Computed values

- ZnInGaO4 [R3m], Cd on In's site: HSE06 (remark: this charge state isn't settled) off-center distance of the Cd dopant, charge state +1 0.09 Å